Simulation summary

Calculations on Ga-site Hg (next to 3 Pd, 2 Pt and 6 Ti) in Ti₂PtPdGa₂ (P-6m2, hexagonal) (25% Hg) with r2SCAN yield a density of states within about 0.4 eV of the Fermi level of 0.598 states/eV per atom.
With PBEsol, we obtain for the neutral Ga self-interstitial in Ga₈Al₃ (C2/m, monoclinic) (44-atom cell) a density of states within about 0.4 eV of the Fermi level of 0.395 states/eV per atom.